Computed values

| compound | symmetry | system | functional | result |
|---|---|---|---|---|
| RhNiCuAl | Pmmm, orthorhombic | - | revTPSS | near-Fermi-level density of states (DOS, window half-width ≈ 0.2 eV) 0.436 states/eV per atom; Fermi velocity averaged over the Fermi surface 3.366 10⁵ m/s |
| InAuSn | I4/mmm, tetragonal | - | r2SCAN meta-GGA | near-Fermi-level density of states (DOS, window half-width ≈ 0.2 eV) 0.419 states/eV per atom |
| La2Fe2CoPtB4 | C222, orthorhombic | -0.75% uniaxial strain along [001] | HSE06 hybrid DFT | near-Fermi-level density of states (DOS, window half-width ≈ 0.2 eV) 0.271 states/eV per atom; E_strained − E_unstrained 0.807 meV atom⁻¹; uniaxial stress σ (positive in tension) -2.497 GPa |
| GdPd2In3 | P6/mmm | - | WC | near-Fermi-level density of states (DOS, window half-width ≈ 0.2 eV) 0.625 states/eV per atom; spin polarisation near the Fermi level -32.76 %; largest local magnetic moment (spin contribution) 6.949 Bohr magnetons |
| rhombohedral perovskite LaCuO3 | - | -1% biaxial strain in the (0001) plane | HSE06 hybrid DFT | near-Fermi-level density of states (DOS, window half-width ≈ 0.2 eV) 0.153 states/eV per atom |
| PbHg3Te4 | Amm2, orthorhombic | - | r2SCAN meta-GGA | near-Fermi-level density of states (DOS, window half-width ≈ 0.2 eV) 0.229 states/eV per atom |
| LaZrAgN | Cmcm, orthorhombic | +2% biaxial strain in the (100) plane | vdW-DF-C09 | near-Fermi-level density of states (DOS, window half-width ≈ 0.2 eV) 0.627 states/eV per atom |
| MnFe2Cd | P4/mmm, tetragonal | - | DFT-LDA | near-Fermi-level density of states (DOS, window half-width ≈ 0.2 eV) 1.090 states/eV per atom; Fermi velocity averaged over the Fermi surface 2.731 10⁵ m/s; spin polarisation near the Fermi level 10.43 %; largest local magnetic moment (spin contribution) 2.293 Bohr magnetons |
| InCuSSe | C2/m, monoclinic | - | DFT (PBEsol) | near-Fermi-level density of states (DOS, window half-width ≈ 0.2 eV) 0.060 states/eV per atom |
| Rh3Co5 | Pmm2, orthorhombic | - | r2SCAN meta-GGA | near-Fermi-level density of states (DOS, window half-width ≈ 0.2 eV) 0.814 states/eV per atom; spin polarisation near the Fermi level -49.61 %; largest local magnetic moment (spin contribution) 2.032 Bohr magnetons |
| InPb2 | I4/mmm, tetragonal | - | vdW-DF3-opt1 | near-Fermi-level density of states (DOS, window half-width ≈ 0.2 eV) 0.513 states/eV per atom |
| LiCa2RuO6 | I4/m, tetragonal | +0.8% uniaxial strain along [110] | r2SCAN+D3(BJ)-ATM | near-Fermi-level density of states (DOS, window half-width ≈ 0.2 eV) 0.319 states/eV per atom; spin polarisation near the Fermi level 98.29 %; largest local magnetic moment (spin contribution) 0.628 Bohr magnetons |